[transition-state theory on rev-vdW-DF2//r²SCAN+rVV10] Si(111):F with one F per top Si, etch step ClF(g) → Cl (on the site's own Si) + F (on the site's own Si), with the surface's Si-Si (the named bond) and Si-F parted (the first reaction of ClF near the Si-Si back bond of (*Si)3SiF), 1.15 nm² surface cell (remark: r2SCAN+rVV10 missed its lab check on barriers; another bond may react more easily): log10 of the reaction rate per free site (s⁻¹) from the gas at 1 Torr and 25 °C = -1.6, log10 of the reaction rate per free site (s⁻¹) from the gas at 1 Torr and 250 °C = 0.4, log10 of the reaction rate per free site (s⁻¹) from the gas at 1 Torr and 600 °C = 1.6, base-10 logarithm of the forward rate constant in s⁻¹ at 25 °C, with the adsorbed state as the initial state = 7.3
[transition-state theory on rev-vdW-DF2//r²SCAN+rVV10] a-SiO₂ with 4.1 surface OH sites per nm², etch step (*O)3SiF + CH3F(g) → (*O)2SiF2 + *OCH3 (CH3F breaking the Si-O back bond), Si site with initial bond lengths Si-F 1.58 Å and Si-O 1.60, 1.61, 1.63 Å, breaking the 1.63 Å bond, 1.45 nm² cell (remark: r2SCAN+rVV10 missed its lab check on barriers; one patch of a glass that a learned potential made; one site of one small amorphous model; the reference surface relaxed to a lower form; the surface is metastable, as it has a lower form): log10 of the reaction rate per free site in s⁻¹ from the gas phase at 1 Torr and 25 °C = -31.7, log10 of the reaction rate per free site in s⁻¹ from the gas phase at 1 Torr and 250 °C = -17.2, log10 of the reaction rate per free site in s⁻¹ from the gas phase at 1 Torr and 600 °C = -9.1, log10 of the forward rate constant (s⁻¹) at 25 °C, starting from the adsorbed reactant = -27.4, log10 of the forward rate constant (s⁻¹) at 250 °C, starting from the adsorbed reactant = -10.7, log10 of the forward rate constant (s⁻¹) at 600 °C, starting from the adsorbed reactant = -1.7